Benchmark for TbNiB4 (I4/mmm)

### Lattice constant c
| source | value | notes |
|---|---|---|
| experiment | 8.54 Å | 298 K |
| PBE | 8.526 Å | calculated |

### Lattice constant a
| source | value | notes |
|---|---|---|
| experiment | 7.549 Å | 298 K |
| PBE | 7.544 Å | calculated |